Calculated properties

## •Si≡C_3 centre near the polar-face 4H-SiC/SiO2 interface, 0.8 Å into the 4H-SiC from interface 1, the Si face, (0001), of 4H-SiC against SiO2, total charge 0, reaction: Si-H + H′2 → Si-H′ + HH′
r²SCAN+rVV10 results
remark: one path at one site in one model; an end point may not be fully relaxed; the reactants have a lower arrangement; the same calculation in HSE06 missed its lab check
forward barrier: 2.62 eV

## Ge dangling bond back-bonded to three Si atoms near the SiO2/relaxed Si0.75Ge0.25(001) interface, 0.5 Å into the Si0.75Ge0.25 from interface 2, total charge 0, reaction: Ge• + HF → Ge-F + H
HSE results
remark: one path at one site in one model; the released atom ends up bonded, not free; not checked against measurements
forward barrier: 1.32 eV

## intact Si-O bond near the interface of HfO2/SiO2 on Si-strained Si0.75Ge0.25(001), 1.7 Å into the amorphous SiO2 from interface 1, the upper (001) face of Si0.75Ge0.25 against SiO2, total charge 0, reaction: among the atoms of Si-O + H2, a step that breaks Hf-H and H-H and forms O-H and Si-H
HSE results
remark: one path at one site in one model; a more direct path may be much lower; not checked against measurements
forward barrier: 2.92 eV
reverse barrier: 0.97 eV

## regular Si-N bond near the interface of nitrided SiO2 on Si(001), 0.0 Å into the amorphous SiO2 from interface 2, total charge 0, reaction: Si-N + H2 → Si-H + H-N
r²SCAN results
remark: one path at one site in one model; not checked against measurements
forward barrier: 1.69 eV
reverse barrier: 1.11 eV
reaction energy (final less initial state): 0.58 eV